Computed values

Q: What does r2SCAN give for Os on Hf's site in monoclinic HfO2 in P21/c (net spin 0 μB at charge -2 and 1 μB at charge -3) (remark: a lower electronic state was found; one charge is never the lowest (negative U); from an extrapolated curve; such values missed their lab check)?
A: The reorganization energy in charge state -3, from the optimized geometry of charge state -2 is 2.61 eV.